Simulation summary

Q: What does rev-vdW-DF2 give for InSe3 [Cmcm]?
A: The density of states within about 0.2 eV of the Fermi level is 0.439 states/eV per atom.

Q: What does r2SCAN meta-GGA give for In2PdLaSi [I4mm]?
A: The density of states within about 0.2 eV of the Fermi level is 0.282 states/eV per atom.

Q: What does v2-sregTM give for CoGaF6 [R-3] (+1.5% [0001] uniaxial strain) (remark: doubtful: the run may have ended in a false, metastable or unconverged electronic or spin state)?
A: The density of states within about 0.2 eV of the Fermi level is 0.637 states/eV per atom.

Q: What does r2SCAN+D3(BJ) give for FeYI [P-3m1] (using the YGaI cell parameters)?
A: The density of states within about 0.2 eV of the Fermi level is 0.611 states/eV per atom, the spin polarisation near the Fermi level is -39.59 % and the largest spin moment on one atom is 2.596 μB.

Q: What does TASK give for Ni4Ir [Immm]?
A: The density of states within about 0.2 eV of the Fermi level is 1.282 states/eV per atom, the spin polarisation near the Fermi level is -64.08 % and the largest spin moment on one atom is 0.783 μB.

Q: What does DFT (PBEsol) give for InAu4Sb3 [Cmmm]?
A: The density of states within about 0.2 eV of the Fermi level is 0.453 states/eV per atom.

Q: What does AM05 give for FeTaScGe2 [C2/m]?
A: The density of states within about 0.2 eV of the Fermi level is 0.474 states/eV per atom.

Task: estimate the MS-PBEl result for AgNbHf [I4mm].
Answer: density of states within about 0.2 eV of the Fermi level 0.673 states/eV per atom and mean Fermi velocity 4.108 10⁵ m/s

Q: What does r2SCAN meta-GGA give for In3Mg2 [R-3m]?
A: The density of states within about 0.2 eV of the Fermi level is 0.339 states/eV per atom.

Q: What does DFT (PBEsol) give for ZrNiGe [P4/nmm] (at 15 GPa)?
A: The density of states within about 0.2 eV of the Fermi level is 0.483 states/eV per atom.

Q: What does PBEsol+SOC give for K2MoF6 [P-3m1]?
A: The density of states within about 0.2 eV of the Fermi level is 0.814 states/eV per atom, the largest spin moment on one atom is 1.663 μB and the largest orbital moment on one atom, in size is 0.257 μB.

Task: estimate the vdW-DF-C09 result for MgHf4C2As [P-6m2] (+1.6% [0001] uniaxial strain).
Answer: density of states within about 0.2 eV of the Fermi level 0.599 states/eV per atom